DFT results

We ran r2SCAN+U on cubic Cu3ZnMn4O12 (Im-3, #204) and found that its electron density of states mass is 1.4 m_e, its effective density of conduction states at 300 K is 4e+19 per cm³, its distance to the next conduction band of its spin is 0.00 eV, its distance to the conduction bottom of the other spin is 1.29 eV, its hole mass is 1.2 m_e and its hole density of states mass is 1.4 m_e.